First-principles data

| compound | symmetry | theory | D_calc [g/cc] | energy relative to competing phases [meV/atom] | cohesive energy [eV atom⁻¹] |
|---|---|---|---|---|---|
| trigonal FeInMgTe₄ | P3m1 | r²SCAN | 5.08 | 87 | 2.98 |
| cubic InO₃P | P-43m | PBE | 2.19 | 131 | 4.73 |